| compound | space group | functional | mixing energy relative to SrCa2NSb and SrBa2NSb in the P4/mmm structure [meV per atom] |
|---|---|---|---|
| Sr2BaCa3N2Sb2 | Fmmm, #69 | DFT-LDA | 22.87 |